Computed values

DFT (r2SCAN) run on Ni7BeSe15S (Cm) finished: density = 6.16 g/cm³, energy above competing phases = 66 meV/atom, cohesive energy = 3.54 eV/atom
r²SCAN+rVV10 run on Sr2Pd2In (C2/c), (110) surface finished: work function = 2.4 eV
DFT (r2SCAN) run on gadolinium oxyhydroxide (P2_1/m) finished: bulk modulus = 110 GPa
r²SCAN+rVV10 run on Hg3O2Cl2 (P2_1/c) finished: formation energy = -0.6 eV/atom
r²SCAN+rVV10 run on KMnO4 (Pnma) finished: calculated least direct gap = 2.22 eV
DFT (r2SCAN) run on PtMgTeO6 (P6_322) finished: net magnetic moment = 0.0 μB/atom
DFT (r2SCAN) run on Ti4HfScZn12O7N11 (Pc) finished: net magnetic moment = 0.0 μB/atom
DFT (r2SCAN) run on YCaO2 (R-3m) finished: formation energy = -3.1 eV/atom
DFT (r2SCAN) run on Hf9N10H2 (P-1) finished: surface energy of the lowest termination of the easiest face = 1.21 J/m², work function of the lowest termination of the easiest face = 2.91 eV
DFT (r2SCAN) run on V2PtO6 (C2/c) finished: bulk modulus = 66 GPa
r²SCAN+rVV10 run on CuRb2P (Cmcm) finished: net magnetic moment = 0.0 μB/atom
DFT (r2SCAN) run on RbSr2IO6 (R-3) finished: net magnetic moment = 0.0 μB/atom
r²SCAN+rVV10 run on stannous sulfate (Pnma) finished: net magnetic moment = 0.0 μB/atom
r²SCAN+rVV10 run on ReZnO3F3 (Pmn2_1) finished: density = 5.14 g/cm³, energy above competing phases = 2 meV/atom
DFT (r2SCAN) run on Ni3La3Sb4 (I-43d) finished: shear modulus = 31 GPa, Young's modulus = 81 GPa
hybrid DFT (HSE06) run on SrGeO4H2 (Fdd2) finished: calculated least direct gap = 5.68 eV
PET-MAD run on nickel orthosilicate(010) surface (Pnma) finished: adsorption energy of whole H2 by a learned potential, which relaxed the structures = -0.29 eV
DFT (r2SCAN) run on AuFe(101) surface (P4/nmm) finished: work function = 4.3 eV
DFT (r2SCAN) run on Pt5Fe4 (I4/mmm) (remark: the magnetic order is undecided) finished: net magnetic moment = 1.7 μB/atom
r²SCAN+rVV10 run on Sc2Hf5O13 (P-1) finished: volume = 11 Å³/atom
DFT (r2SCAN) run on V6CN (P-1) finished: formation energy = -0.6 eV/atom
hybrid DFT (HSE06) run on wurtzite-derived BeCN2 finished: volume = 6 Å³/atom
DFT (r2SCAN) run on Cs3P7 (P4_1) finished: bulk modulus = 12 GPa
DFT (r2SCAN) run on Ni2SiP5(010) surface (C2/m), no spin finished: surface energy = 0.9 J/m2
an optimally tuned hybrid with spin-orbit coupling run on CdMg4Te5 (I-4) finished: calculated band gap = 3.7 eV
r²SCAN+rVV10 run on Bi3In3Hf12Cs (C2/m) finished: net magnetic moment = 0.0 μB/atom
r²SCAN+U+rVV10 run on TaCuO3 (C2/m) finished: volume = 12 Å³/atom
DFT (r2SCAN) run on LiNiAl2 (P63/mmc), (10-10) surface, no spin finished: surface energy = 1.1 J/m2
DFT-PBEsol run on Re3ZnN6 (P6_3/mcm) finished: volume = 11 Å³/atom
DFT (r2SCAN) run on GaCu3Ca4(010) surface (Pmc2_1) finished: work function = 2.9 eV
the study of doping limits (r²SCAN, against HSE06's band edges) run on Sn2Zn2MgRb2S8 (C2) finished: p-type doping limit above the valence-band top = 0.90 eV, n-type doping limit below the conduction-band bottom = 1.04 eV, lower doping limit = 0.90 eV
DFT (r2SCAN) run on SrPd3Be2 (P6/mmm) finished: bulk modulus = 113 GPa